| crystal | symmetry | case | theory | shortest Mg···Mg pair distance d_min [angstrom] |
|---|---|---|---|---|
| YMgZn11 | P1 | far pair | r2SCAN | 4.278 |